compound; theory; remark; energy change on segregation from the lowest-energy site in bulk Ir (negative if energetically favourable) [eV]
Sn diffusion within the Σ5 symmetric tilt grain boundary with (210) boundary plane and [001] tilt axis in fcc Ir; DFT-r2SCAN; this method missed its lab check; -1.00